First-principles data

r²SCAN on HSE06 geometries run on monoclinic HfO2 (space group P21/c), Lu on Hf's site next to W on Hf's site, charge 0, spin 1/2, about C1 symmetry, nucleus: O with 1 W at 1.93 Å and 2 Hf at 2.15 to 2.17 Å, 1.93 Å from the atom with the most spin finished: Voronoi atomic spin population ρ = 0.030 electrons
r²SCAN on HSE06 geometries run on monoclinic ZrO2, Nb-Sc pair (Nb_Zr–Sc_Zr), charge -1, spin 1/2, about C1 symmetry, nucleus: Sc with 7 O at 2.07 to 2.32 Å, part of the defect, 3.87 Å from the atom with the most spin finished: Voronoi atomic spin population ρ = 0.006 electrons
r²SCAN on HSE06 geometries run on 3C-SiC (space group #216), B-B pair (B_C–B_Si), 3C polytype, charge +1, spin 1/2, about Cs symmetry, nucleus: Si with 3 C at 1.85 to 1.88 Å and 1 B at 1.99 Å, 1.99 Å from the atom with the most spin, mean of 2 alike (remark: probably depends on the cell's size) finished: Voronoi atomic spin population ρ = 0.040 electrons
PBEsol on HSE06 geometries run on β-Si3N4 (space group P63/m), Hf on Si's site next to O on N's site, charge 0, spin 1/2, on the N site with 3 Si at a mean 1.73 Å, about Cs symmetry, nucleus: Si with 1 O at 1.70 Å and 3 N at 1.70 to 1.71 Å, 3.29 Å from the atom with the most spin (remark: this charge is never the stable one) finished: Voronoi atomic spin population ρ = 0.005 electrons
DD-PBE0 on HSE06 geometries run on hexagonal La2O3 (space group P-3m1), Hf on La's site next to a vacancy of La, charge -3, spin 1/2, about C1 symmetry, nucleus: La with 7 O at 2.32 to 2.90 Å, 3.75 Å from the atom with the most spin (remark: not fully relaxed; probably depends on the cell's size) finished: Voronoi atomic spin population ρ = 0.103 electrons
r²SCAN on HSE06 geometries run on Si2N2O (space group Cmc21), C on N's site next to C on N's site, charge -1, spin 1/2, about C1 symmetry, nucleus: Si with 1 O at 1.64 Å, 2 N at 1.74 to 1.75 Å and 1 C at 1.76 Å, 4.47 Å from the atom with the most spin finished: Voronoi atomic spin population ρ = 0.018 electrons
r²SCAN on HSE06 geometries run on wurtzite GaN (space group P63mc), Mg on Ga's site next to Mn on Ga's site, charge -1, spin 2, about Cs symmetry, nucleus: Mg with 4 N at 2.03 to 2.09 Å, part of the defect, 3.13 Å from the atom with the most spin finished: Voronoi atomic spin population ρ = 0.002 electrons
DD-PBE0 on HSE06 geometries run on zincblende Si0.5Ge0.5, substitutional Mn on the Si site, an ordered alloy, charge 0, spin 3/2, about C3v symmetry, nucleus: Si with 4 Ge at 2.40 to 2.41 Å, 3.92 Å from the atom with the most spin, mean of 6 alike (remark: may be spin-contaminated; sensitive to the k-mesh) finished: Voronoi atomic spin population ρ = -0.017 electrons
r²SCAN on HSE06 geometries run on cubic Y2O3 (space group Ia-3), Cl on O's site, charge 0, spin 1/2, about C1 symmetry, nucleus: Y with 6 O at 2.24 to 2.38 Å, 3.65 Å from the atom with the most spin finished: Voronoi atomic spin population ρ = 0.109 electrons
r²SCAN on HSE06 geometries run on alpha-quartz SiO2 (space group #154), S-vacancy pair (S_O–V_O), charge +1, spin 1/2, about C1 symmetry, nucleus: Si with 2 O at 1.61 to 1.63 Å and 1 S at 2.10 Å, with the most spin (remark: this charge is never the stable one) finished: Voronoi atomic spin population ρ = 0.661 electrons
PBEsol on HSE06 geometries run on bixbyite In2O3 (space group #206), substitutional Os on the In site, charge +1, spin 1, on the In site with 6 O at a mean 2.18 Å, about Ci symmetry, nucleus: In with 6 O at 2.12 to 2.29 Å, 3.35 Å from the atom with the most spin, mean of 2 alike finished: Voronoi atomic spin population ρ = 0.013 electrons
PBEsol on HSE06 geometries run on ordered Hf0.5Zr0.5O2 (space group #7), substitutional W on the Hf site, polar orthorhombic phase, Hf and Zr in alternate (001) planes, charge 0, spin 1, about C1 symmetry, nucleus: Hf with 7 O at 2.03 to 2.26 Å, 3.5 Å from the atom with the most spin finished: Voronoi atomic spin population ρ = 0.006 electrons
PBEsol on HSE06 geometries run on As1 Ga1, Si-vacancy pair (Si_Ga–V_Ga), charge 0, spin 1, about C1 symmetry, nucleus: Si with 4 As at 2.36 to 2.40 Å, part of the defect, 6.11 Å from the atom with the most spin (remark: the ground state is unsure) finished: Voronoi atomic spin population ρ = 0.011 electrons
hybrid DFT (HSE06) run on Si, Au-Li pair (Au_Si–Li_i), charge +1, spin 3/2, about C3v symmetry, nucleus: Si with 3 Si at 2.35 to 2.38 Å, 1 Au at 2.47 Å and 1 Li at 2.77 Å, 2.47 Å from the atom with the most spin, mean of 3 alike (remark: the ground state is unsure) finished: Voronoi atomic spin population ρ = 0.271 electrons, Ns↑ − Ns↓ in the atom's PAW sphere = 0.012 electrons, Np↑ − Np↓ in the atom's PAW sphere = 0.100 electrons, Nd↑ − Nd↓ in the atom's PAW sphere = 0.006 electrons
r²SCAN on HSE06 geometries run on zinc-blende InP (space group F-43m), P on In's site next to Si on In's site, charge +2, spin 1/2, about Cs symmetry, nucleus: P with 1 Si at 2.28 Å and 2 In at 2.62 Å, with the most spin finished: Voronoi atomic spin population ρ = 0.362 electrons
r²SCAN on HSE06 geometries run on Al1 N1, Hf-Zn pair (Hf_Al–Zn_Al), charge -1, spin 1/2, about Cs symmetry, nucleus: Zn with 4 N at 2.00 to 2.05 Å, part of the defect, 3.05 Å from the atom with the most spin finished: Voronoi atomic spin population ρ = 0.000 electrons
r²SCAN on HSE06 geometries run on Ge, C-H pair (C_Ge–H_i), at the measured lattice, charge 0, spin 1/2, about C3v symmetry, nucleus: Ge with 4 Ge at 2.44 to 2.45 Å, 5.98 Å from the atom with the most spin, mean of 3 alike finished: Voronoi atomic spin population ρ = 0.023 electrons
DD-PBE0 on HSE06 geometries run on rutile SnO2, Ga-Zn pair (Ga_Sn–Zn_Sn), charge -2, spin 1/2, about Cs symmetry, nucleus: Sn with 6 O at 2.05 to 2.09 Å, 3.63 Å from the atom with the most spin finished: Voronoi atomic spin population ρ = 0.000 electrons